{"compound": "CH2CHCH2-precovered Mo(321) (2.7 CH2CHCH2 per nm²) with adsorbed CH2OH", "system": "surface cell area 1.11 nm²", "method": "rev-vdW-DF2", "net atoms-in-molecules (AIM) charge of the adsorbate [e]": -0.49, "work function change upon adsorption, ΔΦ [eV]": -0.09, "highest unscaled harmonic adsorbate frequency ω_max [cm^-1]": 3575}
{"compound": "the reaction SiHCl3* → SiCl3* + H* on Si-terminated tetragonal MoSi2(112) precovered with 8.1 Cl per nm²", "system": "1.24 nm² cell", "method": "optB88-vdW//rev-vdW-DF2", "remark": "the same calculation in rev-vdW-DF2 missed its lab check on clean surfaces' barriers; the layer has a lower arrangement that the search missed; the surface itself rearranges; the layer rearranges into a higher form than its reference, and a lower one may exist; may include a further rebuilding of the surface", "apparent activation energy relative to the gas-phase reactant [eV]": 1.95}
{"compound": "amorphous ZrO2 with one added Mo atom", "system": "q = 0, average of the lowest-energy sites of the cells", "method": "DFT-r2SCAN", "remark": "a learned potential made the glass; an electronic state is unsure", "net Bader charge of Mo [e]": 1.03, "total magnetisation [μ_B]": 0.7}
{"compound": "2H-WSe2", "space_group": "P63/mmc", "system": "Nb on W's site next to interstitial H, 2H polytype, at the measured lattice, charge 0, atom: W with 1 H at 1.89 Å and 6 Se at 2.52 to 2.56 Å, 1.9 Å from the defect", "method": "DFT-r2SCAN", "W Bader charge q (ground state) [e]": 1.17, "change in W Bader charge relative to the perfect crystal [e]": 0.09}
{"compound": "bare anatase-phase TiO2 (101) substrate", "system": "surface Ti atom (bonded to 5 O and H; 0.8 Å below the adsorbate-free surface's top heavy atom) beside intact adsorbed SiH3(NiPr2), coverage 0.86 × 10¹⁴ cm⁻²", "method": "PBEsol ΔSCF on r2SCAN+rVV10 geometries", "remark": "its lab check passed, but had no case like this; its calibration, in a metal, may not carry over; less sure, as electrons probably drifted into a level that the hole pulls down; less sure for a transition metal in a compound", "binding energy Eb of the titanium 2p3/2 level with respect to the vacuum level of the surface without adsorbates (calibrated to one measured line) [eV]": 462.83}
{"compound": "Y-doped m-ZrO2 (P21/c), 12.5 cat% Y, with 3.12% compensating O vacancies", "system": "in-plane lattice fixed to the polar phase's (111) plane at +2% biaxial strain, most stable orientation of this phase, one Zr28Y4O62 special quasirandom structure", "method": "HSE06 on r2SCAN+rVV10 geometries", "remark": "not checked against measurements", "calculated electronic band gap (counting any defect levels) [eV]": 5.09}
{"compound": "bare Si(111), with adatoms and rest atoms (2×2)", "system": "C atom (bonded to 2 C and O) of intact adsorbed acetylacetone (enol), coverage 0.65 per nm²", "method": "r2SCAN ΔSCF on r2SCAN+rVV10 geometries", "remark": "not checked against measurements; the real surface's full reconstruction is left out; at best metastable, as a reacted form is lower", "initial-state part of the C 1s shift (relative to C bonded to O and 2 C in gaseous Hacac, 1.31, 1.38 and 1.49 Å from its heavy neighbours) [eV]": -0.03}
{"compound": "hexagonal La2O3", "system": "v_O-Y_La complex, charge +2, on the O site with 4 La at 2.37 to 2.45 Å, atom: Y with 6 O at 2.26 to 2.39 Å, part of the defect", "method": "DFT-r2SCAN", "Y Bader charge q (ground state) [e]": 2.19}
{"compound": "amorphous Si3N4 with 4.3 NH2 and 4.3 NH per nm²", "system": "band of the Si-N stretch of NH2 bonded to Si (mixed with the motion of the slab's own bonds; 4 modes per cell) at the reacting site before the step N-H* + HfCl4 → N-HfCl3* + HCl, 1.2 nm² cell", "method": "rev-vdW-DF2", "remark": "one small patch, and a learned potential made the glass", "mean length of the bonds involved in the stretch [Å]": 1.745}
{"compound": "an O vacancy near the interface of Hf0.5Zr0.5O2/SiO2 on Si(001)", "system": "4.6 Å into the amorphous Hf0.5Zr0.5O2 from interface 2, the first interface of SiO2 with Hf0.5Zr0.5O2, at a site bonded to 2 Hf + 1 Zr", "method": "DFT-r2SCAN", "remark": "one site in one model; a nearby site is lower; a lower state of another sort isn't counted; not converged with the cell's size; a lower structure may be missing; the same calculation in HSE06 missed its lab check", "U_eff = E(q+1) + E(q−1) − 2E(q) at q = +1 [eV]": 0.01}
{"compound": "IrO2", "space_group": "P42/mnm", "system": "added Ge atom, having replaced one Ir by kick-out, that Ir pushed off its site", "method": "DFT-r2SCAN", "Ge Bader charge [e]": 2.23, "Ge site moment, m(Ge) [μ_B]": 0, "relaxation volume [Å³]": 13.5, "closest Ge-O contact [Å]": 1.73}
{"compound": "gas-phase dissociation LaCl2(NHtBu) → LaCl2 + NHtBu", "method": "r2SCAN-D4//ωB97X-D3(BJ)", "remark": "not checked against measurements", "0 K bond dissociation energy [eV]": 3.77}